First-principles data

At the TASK level, an As dangling bond (backed by one As, one Ga and one In) with added SH near the interface of Al2O3 on As-terminated In0.5Ga0.5As(001) (1.3 Å into the In0.5Ga0.5As from interface 2, the lower As-terminated (001) face of In0.5Ga0.5As against Al2O3) (remark: one site in one model; a metastable level in HSE06; a lower structure may be missing; the passivant doesn't stay bonded at the defect; the defect moves or rebonds away from this site; its depth differs with its charge; the same calculation in HSE06 missed its lab check) shows a transition level above valence band of In0.5Ga0.5As (-1/-2) of 0.38 eV.
At the HISS level, an As vacancy near the interface of pseudomorphic In0.5Ga0.5As on InP(001) (3.7 Å into the In0.5Ga0.5As from interface 1, at a site bonded to 2 Ga + 2 In) (remark: one site in one model; one charge is only metastable; not converged with the cell's size; the same calculation in HSE06 missed its lab check) shows a transition level above valence band of In0.5Ga0.5As (+1/-1) of 0.97 eV, a transition level above valence band of In0.5Ga0.5As (0/-1) of 0.94 eV and a transition level above valence band of In0.5Ga0.5As (-1/-2) of 1.44 eV.